DFT results

CdGaICl4 (C2/m) was studied in r2SCAN+rVV10, where its field gradient Vzz (I) equals -47.8 ×10²¹ V/m², its field gradient's asymmetry (I) equals 0.19, its quadrupole coupling size (I) equals 795 MHz and its highest NQR line (I) equals 237 MHz. Within r²SCAN, Hf1 Mn2 Se4 (P4₁22, #91) is found to have an electron density of states mass of 0.22 m_e, an effective density of conduction states at 300 K of 2.6e+18 per cm³, a distance to the next conduction band of its spin of 0.57 eV, a distance to the conduction bottom of the other spin of 0.49 eV, a hole mass of 0.89 m_e and a hole density of states mass of 0.62 m_e. Within r2SCAN+rVV10, C7H7AgO3S (P21/c) is found to have an electron mass (along c) of 0.90 m_e, an electron mass (along b) of 1.0 m_e and an electron mass (normal to the bc plane) of 11 m_e. Within r²SCAN, Li2 O6 Pb1 Rh2 (C2/m, #12) is found to have a mean Bader charge (Li) of 0.91 e, a mean Bader charge (Pb) of 1.93 e, a mean Bader charge (Rh) of 1.32 e and a mean Bader charge (O) of -1.07 e. La2 Mg3 Y1 (P4/mmm, #123) was studied in r²SCAN, where its reflectance (450 nm) equals 58 %, its reflectance (550 nm) equals 57 %, its reflectance (633 nm) equals 63 % and its reflectance (650 nm) equals 63 %. C₁₈H₁₇FN₂O (P-1, #2) was studied in r2SCAN+rVV10, where its field gradient Vzz (O) equals 17.3 ×10²¹ V/m², its field gradient's asymmetry (O) equals 0.69, its quadrupole coupling size (O) equals 10.7 MHz, its highest NQR line (O) equals 2.99 MHz, its field gradient Vzz (F) equals 27.2 ×10²¹ V/m² and its field gradient's asymmetry (F) equals 0.18. Within r2SCAN+rVV10 shifted to the HSE06 gap, Cs2YAcS4 (P2/m) is found to have a refractive index at 589 nm (perpendicular to the ab plane) of 2.16, a refractive index at 589 nm (along b) of 2.23 and a refractive index at 589 nm (along a) of 2.24. Within r2SCAN+U+rVV10, Tl2InVCl6 (P-1) is found to have an electron density of states mass of 4.3 m_e, an effective density of conduction states at 300 K of 2.2e+20 per cm³, a distance to the next conduction band of its spin of 1.20 eV, a hole mass of 3.5 m_e, a hole density of states mass of 6.2 m_e and an effective density of valence states at 300 K of 3.8e+20 per cm³.